Calculated properties

| compound | space group | case | method | remark | result |
|---|---|---|---|---|---|
| clean monoclinic HfO2(-111) slab | - | C atom (in C6H18N3Zr; bonded to 3 H and N; one of 6 alike) of the adsorbed product of the step Zr(NMe2)4 → Zr(NMe2)3* + NMe2*, coverage 0.76 per nm² | PBEsol ΔSCF on r2SCAN+rVV10 geometries | not checked against measurements; the product may have lower forms | C 1s CLS relative to gas-phase Zr(NMe2)4 reference (C bonded to 3 H and N, mean over 8 atoms) -0.14 eV |
| hexagonal La2O3 | P-3m1 | Sn on La's site, charge 0, spin 1/2, about C3v symmetry, nucleus: O with 4 La at 2.36 to 2.47 Å, 3.95 Å from the atom with the most spin | PBEsol on HSE06 geometries | this charge is never the stable one | isotropic ¹⁷O HFCC -2.25 MHz; ¹⁷O anisotropic HFCC A_aniso (A∥ = A_iso + 2A_aniso) -1.52 MHz; CQ(¹⁷O) -0.47 MHz; ∫(ρ↑ − ρ↓) dV over the atom's Voronoi cell 0.019 electrons |
| wurtzite GaN | - | Be_{i}-Fe_{Ga} pair, charge +1, spin 2, about Cs symmetry, nucleus: Ga with 4 N at 1.88 to 2.02 Å and 1 Be at 2.27 Å, 3.6 Å from the atom with the most spin, mean of 2 alike | r2SCAN on HSE06 geometries | the isotropic part lacks core polarization; in a test radical the isotropic part was over 25% off the all-electron value | A_iso(⁶⁹Ga) 7.91 MHz; axial hyperfine coupling constant b of ⁶⁹Ga (with A∥ = a + 2b) 0.72 MHz |
| (10-10)-oriented β-Si3N4 with surface concentrations of 4.5 × 10¹⁴ NH2/cm² and 4.5 × 10¹⁴ NH/cm² | - | reacted HBr (split into Br (with no bond to the surface) and H (on N)), coverage 0.76 per nm² | r2SCAN on r2SCAN+rVV10 geometries | other products may be lower | vacuum-level shift upon adsorption (vs. the adsorbate-free surface) 0.51 eV |
| gas-phase ion-pair formation e⁻ + BCl2(acac) → BCl(acac)⁺ + Cl⁻ + e⁻ | - | acac: acetylacetonato | CCSD(T)//ωB97X-D3(BJ) | not checked against measurements | thermodynamic threshold energy at 0 K 6.00 eV |
| Si | Fd-3m, no. 227 | ordered alloy with Be substituting for 1 of 16 Si atoms, neutral Si15Be cell of symmetry F-43m | r2SCAN meta-GGA | good to about 1 Å³ | solute-induced change in volume ΔV per atom of beryllium, referenced to the pure matrix -6.4 Å^3 |
| Mn on Mo's site beside an adatom of H in free-standing monolayer 2H-MoTe2 | - | - | HSE06 hybrid DFT | the same atoms are lower as another defect; not checked against measurements | Eb for neutral defects (> 0 is attractive) 1.13 eV |
| a-InGaZnO (In:Ga:Zn = 1:2:1) | - | defect-free, quenched sample 5 | HSE06 ΔSCF on r2SCAN geometries | such values missed their lab check; a learned potential made the glass | mean O 1s − In 3d core-level binding energy difference minus that of crystalline In2O3 0.31 eV; shift in the mean binding-energy separation (O 1s minus Ga 2p) with respect to crystalline β-Ga2O3 -0.21 eV; mean O 1s − Zn 2p core-level binding energy difference minus that of crystalline ZnO -0.25 eV |
| a-InGaZnO (In:Ga:Zn = 3:1:2) | - | O atom (bonded to 3 In and 1 Ga; to 2 In and 1 Ga without the defect; 3.66 Å from the defect) at two interstitial H from a split H2 (charge 0; as one H on metal and a hydroxyl; the metals nearest to either H are Zn at 1.6 Å, Zn at 1.9 Å, Ga at 2.3 Å, Zn at 2.5 Å and In at 2.7 Å) | HSE06 on r2SCAN geometries | such values missed their lab check; a learned potential made the glass; includes a lasting rearrangement of the glass; the sign means little, as η is near 1 | nuclear quadrupole coupling constant C_Q of ¹⁷O 2.73 MHz |
| a-InGaZnO (In:Ga:Zn = 10:1:1) | - | In atom (with a share of the trapped electrons; neighbours O at 2.11, 2.12 and 2.14 Å; H at 2.25 Å; nearest metal In at 2.87 Å; 1.47 Å from the defect) at an O vacancy with one H 2.3 Å away (charge -1; as H on metal; the missing O was bonded to 3 In; the metals nearest to the vacant site are In at 1.5 Å, In at 1.9 Å, In at 2.3 Å, In at 3.1 Å and In at 3.5 Å) | HSE06 on r2SCAN geometries | such values missed their lab check, which had only other elements; a learned potential made the glass; it may ionize in a larger cell; metals trap two of the electrons, and in HSE06 such forms are almost never as stable as charge +1 | C_Q (e²qQ/h) of ¹¹⁵In -174 MHz; ηQ 0.44 |
| hydrogen transfer from cyclo[CHCHCHCHCHCHCHCH]* to the mixed Al–Cu-terminated η2-CuAl(001) surface (axes b < c < a), giving cyclo[CCHCHCHCHCHCHCH]* + H* | - | - | r2SCAN+rVV10//rev-vdW-DF2 | the same calculation in rev-vdW-DF2 missed its lab check; a much lower path may exist | activation energy from the adsorbed reactant 2.02 eV; transition-state energy relative to the gas-phase reactant -0.70 eV |
| amorphous indium gallium oxide with an atomic In:Ga ratio of 1:5 | - | O atom (bonded to 1 In and 2 Ga; 3.77 Å from the defect) at interstitial H (charge -1; as a hydroxyl; nearest metals Ga at 2.2 Å, Ga at 2.4 Å, In at 2.7 Å, In at 3.0 Å and Ga at 3.2 Å) | r2SCAN meta-GGA | such values missed their lab check; a learned potential made the glass; metals trap two of the electrons, and in HSE06 such forms are almost never as stable as charge +1; includes a lasting rearrangement of the glass; the sign means little, as η is near 1 | nuclear quadrupole coupling constant C_Q of ¹⁷O 4.41 MHz; ηQ 0.91 |
| interstitial Si near the interface of SiO2 on Si(001) (model 3) | - | 4.2 Å into the amorphous SiO2 from interface 1, bonded to 4 O at charge +2, bonded to 3 O + 1 Si at charge 0 | HSE06 hybrid DFT | one site in one model; the defect moves or rebonds away from this site; this method missed its lab check; includes rebonding | vertical charge transition level above the Si VBM (charge +1 → 0) 1.27 eV; relaxation energy after the vertical transition from charge +1 to 0 1.19 eV; offset ΔQ of the potential energy minima in the configuration coordinate diagram, +1/0 10.8 amu^½ Å |
| Nb3Al | Pm-3n | randomly placed Nb vacancies, 6.2 per 100 lattice sites, or 8% of the Nb sites | DFT (PBEsol) | - | ρ 6.98 g cm⁻³; (V − V_perfect)/V_perfect at equal number of lattice sites (uncertainty ≥ 0.5 pp) -2.4 % |
| Cr segregated to the coincidence interface between Ru(0001) and Ta-terminated TaN(0001) in the WC structure | - | one solute atom per 1.01 nm², matched at 16:13 surface cells, rotated by 13.9°, TaN strained by 2.2% and 2.2% | RPBE | the same calculation in r2SCAN missed its lab check; an idealized interface, with no sites tried inside the TaN; the conductor would break within itself first | Rice-Wang strengthening energy per solute atom (positive = strengthening, negative = embrittling), solute remaining on the TaN surface 0.48 eV |
| N/H anion-codoped Pca21 ZrO2, N on 1.56% and H on 1.56% of the anion sublattice | - | stress-free, Zr32O62NH cell, uniform polarization reversal with oxygen crossing the cation planes, through Pbcm | r2SCAN+rVV10 | - | mean anion displacement relative to the cations 0.704 Å; effective charge per anion over the polarization reversal path -1.99 e |
| (001) rs-MgO/rs-ZnO SL | - | 1 and 1 cation planes in turn, stress-free, space group P4/mmm, pseudocubic axes a ≤ b | DFT (PBEsol) | the same calculation in PBEsol on the r2SCAN+rVV10 structure missed its lab check | aa component of the electronic dielectric tensor 4.27; optical dielectric constant along the b axis 4.27; optical-frequency dielectric constant for E ∥ c 4.28 |
| α-cristobalite SiO2(101) with a single-silanol density of 4.9 nm⁻² | - | band of the symmetric C-H stretch of CH3 bonded to Si (2 modes per cell) at the reacting site after the step O-H* + SiMe3(OEt) → O-SiMe2(OEt)* + CH4, 1.6 nm² cell | DFT (PBEsol) | not checked against measurements; the product may have lower forms | infrared band strength per cell for out-of-plane polarisation 3.1 km/mol |
| SiCl dissociation step on Co/Si-terminated CoSi2(110) (SiCl(a) → Cl(a) + Si(a)) | - | - | RPBE//rev-vdW-DF2 | - | activation energy from the adsorbed reactant 1.21 eV |
| Nb4N3 | I4/mmm, no. 139 | chlorine trapped by the niobium vacancy, the lowest of the inequivalent Nb sites | PBEsol on rescaled r2SCAN geometries | not checked against measurements | log₁₀ cv for 50% Cl trapping at 100 °C (cv in vacancies per host atom) -37.1; log₁₀ cv for 50% Cl trapping at 400 °C (cv in vacancies per host atom) -21.0; log₁₀ cv for 50% Cl trapping at 800 °C (cv in vacancies per host atom) -13.6 |
| aqueous oxidation of the Ge-Ge bond of GeH3-GeH3 (a cluster model of germanium) by H2O2 | - | 3 further explicit waters, etchant at 1 mol/L, one-step oxidation | r2SCAN-D4/SMD//B3LYP-D4 | this method missed its lab check | ΔG‡ relative to separated reactants for 2 Ge-O bonds forming, Ge-Ge bond breaking and O-O bond breaking, 25 °C 136.0 kJ mol⁻¹ |
| Ag at the Σ3 (112)[1-10] symmetric tilt grain boundary in fcc Ir | - | substituting for Ir, 2.76 solute atoms per nm² | r2SCAN + Landauer transport | this method missed its lab check on pure metals' clean boundaries; may not be converged | increase in resistance-area product over the clean boundary 0.079 fΩ m²; area-specific resistance 0.654 fΩ m²; mean electron reflectance 56.7 %; Landauer conductance per unit area 0.8665 ×10¹⁵ S/m² |
| post-reaction complex of the abstraction Ta(CH3)3Cl2 + CF3 → Ta(CH2)(CH3)2Cl2 + CHF3 in the gas phase | - | doublet | r2SCAN-D4//ωB97X-D3(BJ) | not checked against measurements | H(298 K) − ΣH(free reactants, 298 K) -42.6 kJ mol⁻¹ |
| an O vacancy near the interface of ZrO2/SiO2 on Si(001) | - | 4.7 Å into the amorphous ZrO2 from interface 3, the second interface of SiO2 with ZrO2, at a site bonded to 3 Zr, Fermi level at the VBM of Si, against O2 molecules | HISS | one site in one model; the defect moves or rebonds away from this site; a lower structure may be missing; not checked against measurements | ΔEf, charge state +2 3.57 eV |
| HfSiO4 | I4_1/amd, no. 141 | P_{Si}-N_{O} pair, in its lowest form at each charge | r2SCAN meta-GGA | not checked against measurements | Ω_rel for q = +1 with EF at the valence-band maximum 0.3 Å^3; relaxation volume in charge state +1 with the Fermi level at the conduction band minimum 4.3 Å^3 |
| rutile GeO2 | P42/mnm | C on O's site, charge -1, 1 unpaired electron, no free-carrier scattering, 1e20 defects/cm³ | PBEsol (partly with r2SCAN force constants) + T-matrix and Boltzmann transport | the same calculation in r2SCAN missed its lab check on dopants that give free carriers; the defect's scattering is probably a little low; leaves out scattering by the defect's spin or reorientation | phonon thermal conductivity normal to the c-axis at 300 K 34.0 W m-1 K-1; κL ∥ c at 300 K 55.0 W m-1 K-1 |
| reaction Rh(EtCp)(cod)* → Rh(cyclo[C(CHCH3)CHCHCHCH])(cod)* + H* on Rh(111) precovered with 5.7 CO per nm² | - | 1.57 nm² cell, cod: 1,5-cyclooctadiene | RPBE//rev-vdW-DF2 | - | activation energy from the adsorbed reactant 0.53 eV; change in apparent activation energy relative to the clean surface, both measured from the gas phase -0.52 eV |
| aqueous conversion of [VOF2(OH)2]²⁻ (square pyramidal, doublet) to [VOF2(OH)2]²⁻ (trigonal bipyramidal, doublet) | - | - | ωB97M-V/SMD//B3LYP-D4 with 12 explicit outer waters and a learned potential's vibrations | not checked against measurements; unsure by about 10 kJ/mol | standard-state Gibbs free energy change (25 °C) 10.0 kJ mol⁻¹ |
| 4H-SiC | - | V_{C}-O_{C} pair, on the hexagonal site of C and the quasi-cubic site of C, net spin 0 μB at charge +2 and 1 μB at charge +1 | HISS | from an extrapolated curve; such barriers missed their lab check, and real ones can be far lower | classical electron capture barrier at charge +2 from the configuration coordinate diagram 1.08 eV |
| fluorinated β-Ga2O3(010) with 11.6 F/nm² | - | ligand transfer F* + AlCl3 → Cl* + AlFCl2, which hands Cl to a top Ga atom (originally bonded to 3 F and 2 O), 1.37 nm² cell | r2SCAN+rVV10 | this method missed its lab check on barriers; a higher saddle may lie on the way; a more strongly bound state lies off this path; the surface is metastable, as it has a lower form | overall activation barrier including product desorption (maximum energy increase from any state to a subsequent one) 2.09 eV |
| Si0.5Ge0.5(100)-(2×1), with one Cl on each dimer atom | - | etch step (*Si)2SiCl2 + HCl(g) → (*Si)SiCl3 + *SiH (HCl breaking the Si-Si back bond; once the site has reacted with 1 HCl), at the Si that starts bonded to Cl at 2.06, Cl at 2.07, Si at 2.36 and Si at 2.38 Å, whose 2.38 Å bond breaks, 1.22 nm² cell | rev-vdW-DF2//r2SCAN+rVV10 | not checked against measurements; includes the strain of a crowded layer; one random arrangement of the alloy; other bonds change too | E_rxn (product minus isolated reactants) 0.63 eV |
| polar orthorhombic (Pca21) HfO2 with Y on 12.5% of the cation sites and Mo on 6.25% of the cation sites | - | stress-free, one quasi-random Hf26Y4Mo2O64 cell, single domain, axis 1 the long one and 3 along the polarization as counted from fluorite | DFT-LDA | not checked against measurements | piezoelectric charge coefficient (d33) -3.1 pm/V; piezoelectric charge coefficient (d31) -2.9 pm/V; piezoelectric charge coefficient (d32) -2.0 pm/V; piezoelectric charge coefficient (d15) -2.6 pm/V; piezoelectric charge coefficient (d24) 8.5 pm/V; d33,f of a substrate-clamped film along the c axis -4.73 pm/V |